Simulation summary

Sm12ScPd11AgSn11 (space group Amm2) was studied in DFT (r2SCAN), where its elastic modulus (E) equals 107 GPa. Within DFT (PBEsol), Ti7S8 (space group Amm2, no. 38) is found to have an elastic modulus (E) of 210 GPa.